Crystal; Space group; System; Functional; Remark; Result; observed
2H-SiC; P63mc; neutral C-on-Si antisite, 36-atom cell, C-rich; rev-vdW-DF2; doubtful: it includes the strain energy of another functional's geometry; formation energy 2.87 eV; -
Al3CoNiPt(110) surface; C2/m; slab thickness = 4.9 Å; PBE; -; "density of states within about 0.2 eV of the Fermi level 0.526 states/eV per atom; largest spin moment on one atom 0.000 μB"; -
ordered ZnS0.5Se0.5; P3m1; neutral V_Zn (next to 3 S and 1 Se), (0001) biaxial strain ε = +1%, 36-atom cell, relative to the pure elements; PET-OMat-S (machine-learned potential); -; formation energy 3.44 eV; -
ordered W0.5Mo0.5S2; R3m; neutral V_Mo, periodic cell with 24 atoms; LDA; doubtful: the moment doesn't fit the electron count, so bands are partly filled on this k-mesh; "net spin moment of the cell 1.839 μB; largest spin moment on one atom 0.200 μB"; -
N3Nb2Ta; P-6m2; neutral V_Nb, 24-atom supercell, referenced to the pure elements; PBEsol; -; formation energy 4.13 eV; -
Al4NbO16Ta3; Immm; -; PBEsol; -; electron effective mass 0.86 m_e; -
TaNbAsP; Imm2; (100) surface, 6.7 Å film; PBEsol; -; work function 4.81 eV; -
AlHf(11-20) surface; P-6m2; slab thickness = 6.1 Å; PBEsol; -; density of states within about 0.2 eV of the Fermi level 0.512 states/eV per atom; -
Mn2Fe3; -; (100) film, about 10 Å thick ({211} on the underlying cubic axes), with Co for the outermost Mn; LDA; doubtful: the cells may be in different spin or electronic states, so their differences needn't come from the stated change; magnetic moment 0.23 μB/atom; -
NbS4W; Cm; nanosheet, 1 ML; rev-vdW-DF2; -; density of states within about 0.2 eV of the Fermi level 0.485 states/eV per atom; -
MoP2 (molybdenum diphosphide); Cmc21; -; PBEsol; -; volume 14.4 Å³/atom; -
ordered Mg0.4Zn0.6S; R3m; Sb_Mg (site 2 of 2), substituted fraction x = 1/8; PW91; doubtful: it includes the strain energy of another functional's geometry; substitution energy 4.76 eV; -
MoSeTe3W; P3m1; I_Te (site 2 of 3), substituted fraction x = 1/12; LDA; doubtful: it includes the strain energy of another functional's geometry; substitution energy 0.57 eV; -
Ga2LiNaTe4; I-4; -; PBEsol; -; volume 31.7 Å³/atom; -
AlMgSc2; -; (110)-cut slab, t ≈ 7 Å, outermost Mg atoms replaced with Ag; PBEsol; -; work function 3.82 eV; -
TaAs (tantalum arsenide); I41md; (100) surface plane, slab thickness = 6.9 Å; PET-OMat-S+D3(BJ) (machine-learned potential); -; surface energy 2.88 J/m2; -
alpha-quartz silica(0001) surface; -; slab thickness = 5.5 Å; PBE; -; electron affinity 4.27 eV; SiO2 (amorphous): electron affinity 0.9 eV (298 K)
LuNaO2(001) surface; I41/amd; slab thickness = 7.5 Å; PBE; doubtful; shortest distance between two atoms 2.069 Å; -
C4Ir6LuY; P6/mmm; -; RPBE; -; calculated band gap 0.00 eV; -
BeCo; Pm-3m; Al_Be, substituted fraction x = 1/16; PBEsol; -; substitution energy -0.19 eV; -
ordered W0.75Mo0.25(010) surface; Cmmm; slab thickness = 6.7 Å; PBE; doubtful: it includes the strain energy of another functional's geometry; surface energy 3.30 J/m2; -
CdMg2O3(100) surface; C2/m; slab thickness = 19.8 Å; r2SCAN; -; ionization potential 4.82 eV; -
CoB (cobalt monoboride); Pnma; (001) surface plane, slab thickness = 7.8 Å; LDA; doubtful: it includes the strain energy of another functional's geometry; surface energy 3.77 J/m2; -
B2 CoGa; Pm-3m; (110) surface, 6.1 Å film; PBE; -; surface energy 1.48 J/m2; -
ordered Mg0.5Zn0.5O(11-20) surface; R3m; slab thickness = 9.7 Å; PBE+D3(BJ); doubtful: it includes the strain energy of another functional's geometry; surface energy 1.65 J/m2; -
Ag3Mg; -; (111)-cut slab, ~7 Å thick; LDA; doubtful; work function 4.49 eV; -
LaRhGe3; I4mm; (100) surface, 8.9 Å film; PBE; -; density of states within about 0.2 eV of the Fermi level 0.505 states/eV per atom; -
CdTeMoO6; P-421m; sheet, 1 layer; PBE+D3(BJ); -; electron effective mass 1.11 m_e; -
HfMo2Si6; C222; -; PBEsol; -; formation energy -0.55 eV/atom; -
TaN (tantalum nitride); P-62m; (10-10) surface plane, slab thickness = 10.6 Å; r2SCAN; -; density of states within about 0.2 eV of the Fermi level 0.375 states/eV per atom; -
PtSe2Te2Ti; -; Bi_Te (next to 3 Ti) in a sheet, substituted fraction x = 1/8; PBEsol; doubtful; work function 4.88 eV; -
KNbS2(11-20) surface; P63/mmc; slab thickness = 3.4 Å; PBE; doubtful; work function 2.92 eV; -